First-principles data

Formula  Space group  Theory  Result
hexagonal Ga3RhRu2Sc3  #189  r2SCAN  average Bader charge of Sc 1.54 e; average Bader charge of Ru -1.55 e; average Bader charge of Rh -1.20 e; average Bader charge of Ga -0.11 e
HoYNBr3  C2/m  r2SCAN+rVV10  average Bader charge of Ho 1.93 e; average Bader charge of Y 2.06 e; average Bader charge of N -1.83 e; average Bader charge of Br -0.72 e
triclinic C18H18N4NiO6  #2  r2SCAN+rVV10  average Bader charge of N -1.33 e; average Bader charge of H 0.25 e; average Bader charge of Ni 1.34 e; average Bader charge of C 0.39 e; average Bader charge of O -1.25 e
orthorhombic Ni2Sc3Si4  #62  r2SCAN  average Bader charge of Sc 1.53 e; average Bader charge of Ni -0.79 e; average Bader charge of Si -0.76 e
Ca2AuSb  Amm2  r2SCAN+rVV10  average Bader charge of Ca 1.41 e; average Bader charge of Au -1.35 e; average Bader charge of Sb -1.47 e
monoclinic C15H17NO3  #4  r2SCAN+rVV10  average Bader charge of C 0.27 e; average Bader charge of H 0.05 e; average Bader charge of O -1.20 e; average Bader charge of N -1.25 e
YPaS4  C2/m  r2SCAN+rVV10  average Bader charge of Y 2.03 e; average Bader charge of Pa 2.35 e; average Bader charge of S -1.10 e
orthorhombic BiTi5  #65  r2SCAN  average Bader charge of Ti 0.40 e; average Bader charge of Bi -1.61 e
IrTeSe2  P1  r2SCAN  average Bader charge of Ir 0.00 e; average Bader charge of Te 0.33 e; average Bader charge of Se -0.17 e
ZrNbAu2Ge4  P4mm  r2SCAN  average Bader charge of Zr 1.51 e; average Bader charge of Nb 1.10 e; average Bader charge of Au -0.43 e; average Bader charge of Ge -0.44 e
rhombohedral ScLa3O6  #148  r2SCAN  average Bader charge of La 2.10 e; average Bader charge of Sc 2.09 e; average Bader charge of O -1.40 e
rhombohedral Zn17ScSr  #160  r2SCAN  average Bader charge of Sr 1.28 e; average Bader charge of Sc 1.53 e; average Bader charge of Zn -0.16 e
monoclinic LiSbO2  #14  r2SCAN+rVV10  average Bader charge of Li 0.90 e; average Bader charge of Sb 1.83 e; average Bader charge of O -1.36 e
MnRhPd14  Amm2  r2SCAN  average Bader charge of Mn 0.97 e; average Bader charge of Rh -0.03 e; average Bader charge of Pd -0.07 e
hexagonal Rh6SmGe4  #187  r2SCAN  average Bader charge of Sm 1.67 e; average Bader charge of Rh -0.46 e; average Bader charge of Ge 0.27 e
YRu2IrB  P4/mmm  r2SCAN  average Bader charge of Y 1.72 e; average Bader charge of Ru -0.32 e; average Bader charge of Ir -0.88 e; average Bader charge of B -0.21 e
tetragonal GaZn3Pt4Y2  #115  r2SCAN  average Bader charge of Y 1.88 e; average Bader charge of Pt -1.27 e; average Bader charge of Zn 0.27 e; average Bader charge of Ga 0.50 e
Cs4CeY3S8  R-3m  r2SCAN+rVV10  average Bader charge of Cs 0.79 e; average Bader charge of Ce 1.88 e; average Bader charge of Y 2.04 e; average Bader charge of S -1.39 e
tetragonal Ga3Pt4NiLa2  #115  r2SCAN  average Bader charge of La 1.66 e; average Bader charge of Ni 0.01 e; average Bader charge of Pt -1.16 e; average Bader charge of Ga 0.44 e
tetragonal Al5Fe2Ta  #139  r2SCAN  average Bader charge of Ta -1.16 e; average Bader charge of Fe -1.63 e; average Bader charge of Al 0.88 e
tetragonal InZn2Rh5La2  #127  r2SCAN  average Bader charge of La 1.47 e; average Bader charge of Rh -0.73 e; average Bader charge of Zn 0.13 e; average Bader charge of In 0.44 e
SrY2Si2S8  Cc  r2SCAN  average Bader charge of Sr 1.59 e; average Bader charge of Y 2.08 e; average Bader charge of Si 2.72 e; average Bader charge of S -1.40 e
orthorhombic Al6YCa  #25  r2SCAN  average Bader charge of Ca 1.27 e; average Bader charge of Y 1.43 e; average Bader charge of Al -0.45 e
rhombohedral Cd3PbCl8  #166  r2SCAN+rVV10  average Bader charge of Pb 1.32 e; average Bader charge of Cd 1.22 e; average Bader charge of Cl -0.62 e
C4H4N2  P21/c  r2SCAN+rVV10  average Bader charge of C 0.54 e; average Bader charge of H 0.10 e; average Bader charge of N -1.28 e
orthorhombic PdTh  #62  r2SCAN  average Bader charge of Th 1.50 e; average Bader charge of Pd -1.50 e
cubic Zn2Ag  #227  r2SCAN  average Bader charge of Ag -0.13 e; average Bader charge of Zn 0.07 e
orthorhombic Zn2Au  #63  r2SCAN  average Bader charge of Au -0.81 e; average Bader charge of Zn 0.40 e
cubic PtAsP  #198  r2SCAN  average Bader charge of Pt -0.26 e; average Bader charge of As 0.23 e; average Bader charge of P 0.03 e
monoclinic ZrRb2CsCl8  #10  r2SCAN+rVV10  average Bader charge of Cs 0.90 e; average Bader charge of Rb 0.86 e; average Bader charge of Zr 2.45 e; average Bader charge of Cl -0.63 e
tetragonal CeSb  #123  r2SCAN+rVV10  average Bader charge of Ce 1.29 e; average Bader charge of Sb -1.29 e
tetragonal TlRh2Ce2  #127  r2SCAN  average Bader charge of Ce 1.36 e; average Bader charge of Rh -1.10 e; average Bader charge of Tl -0.52 e